Ti6TlInN2 (P4/mmm, #123), 1:1 superlattice by r2SCAN-L => DOS near EF (about ±0.4 eV) 1.072 states/eV per atom
CdZr3 (I4/mmm, #139) by PBEsol => DOS near EF (about ±0.4 eV) 0.939 states/eV per atom
CoCuF4 (Cmmm, #65), 1:1 superlattice by vdW-DF-cx (remark: doubtful: the run may have ended in a false, metastable or unconverged electronic or spin state) => DOS near EF (about ±0.4 eV) 0.945 states/eV per atom, spin polarisation of the electronic states near the Fermi level -47.11 %, maximum site-projected spin moment 2.716 Bohr magnetons
InGa2AsPSb (Pmn21), 2 + 2 superlattice by PET-MAD-S 1.6 (machine-learned potential) => bulk modulus B 58 GPa
MgAl2Se2S2 (C2, #5), 1:1 superlattice by r²SCAN => cell volume per atom 23.7 Å3/atom
ZrScAl (P3m1, #156), 4:4 superlattice by r²SCAN => heat of formation -0.38 eV/atom
CuIn2AsS2 (I-4m2, #119) by r²SCAN => computed band-gap energy 0.00 eV
SmBiO2Br2 (P4mm, #99), 1:1 superlattice by OFR2 (remark: doubtful: the average over energy may be far from the value at the Fermi level itself, and can even change the other way) => DOS near EF (about ±0.4 eV) 0.781 states/eV per atom
RuBi (Pnma, #62) by PBEsol => cell volume per atom 20.1 Å3/atom
Zr6CdIn (Pm-3, #200), 1:1 superlattice by r²SCAN => heat of formation -0.21 eV/atom
Pd2Pt2NiCu3 (P4/mmm, #123), 2:2 superlattice by r²SCAN => cell volume per atom 13.3 Å3/atom
GdLuO3 (P-3m1, #164), 2:2 superlattice by WC (remark: doubtful) => electron effective mass 6.97 m0
WC-type MoP by PBEsol => heat of formation -0.76 eV/atom
BaCoRhAsP (C222, #21), 1:1 superlattice by OFR2 => DOS near EF (about ±0.4 eV) 0.780 states/eV per atom
Ca2AuO3 (C2/m, #12) by r²SCAN => DOS near EF (about ±0.4 eV) 0.086 states/eV per atom
TiRh3 (Pm-3m, #221) by OFR2 (remark: doubtful: it includes the strain energy of another functional's geometry) => heat of formation -0.64 eV/atom